Calculated properties

When the etch step (*NH)2(*O)SiF + HCl(g) → (*NH)2SiClF + *OH (HCl breaking the Si-O back bond; NH in place of two of the site's O neighbours) on SiO2(101) surface in the α-cristobalite phase with a silanol number of 4.9 OH/nm² (single silanols) (1.63 nm² surface cell) is calculated with HSE06-D3(BJ)//r2SCAN+rVV10, the computed thin-slab bandgap (before the etch step, surface states included) is 6.77 eV, the slab HOMO energy vs. vacuum before the reaction step is -8.09 eV, the E_LUMO − E_vac of the slab before reaction is -1.32 eV, the computed thin-slab energy gap at the reaction saddle point, taking surface states into account is 6.54 eV and the computed bandgap of the thin slab with surface states in the adsorbed-product configuration is 6.75 eV. When a rutile TiO2/ZrO2 (110) superlattice (3 and 1 cation planes in turn, stress-free, space group Pm, the ideal rutile cell's axes a ≤ b, single domain at 0 K and fixed strain) is calculated with DFT (PBEsol) (remark: the same calculation in r2SCAN+rVV10 missed its lab check; the rutile cell can't hold a distortion that may lower it; functionals give different space groups; the cell is polar, so this may be a frozen ferroelectric's response; undoped rutile TiO2 comes out much too soft), the dielectric constant κ normal to the layers, averaged over the field range ±1 MV/cm is 111, the induced polarization P_ind (1 MV/cm, E ⊥ layers) is 9.70 μC cm⁻² and the stored energy density at an out-of-plane field of 1 MV/cm is 4.65 J/cm³.